DFT results

We ran N12 on tetragonal SrMg<sub>5</sub>N<sub>2</sub>Sb<sub>2</sub> (space group I4/mmm, No. 139) (remark: doubtful: the cell and its end members may not have kept one structure) and found that its energy of mixing from Sr3NSb and Mg3NSb in the Pm-3m structure is 65.50 meV/atom.
We ran HSE06 hybrid DFT on orthorhombic Sr<sub>3</sub>Mg<sub>3</sub>N<sub>2</sub>Sb<sub>2</sub> (space group Fmmm, No. 69) (remark: doubtful: the cell and its end members may not have kept one structure) and found that its energy of mixing from Sr3NSb and Mg3NSb in the Pm-3m structure is 83.76 meV/atom.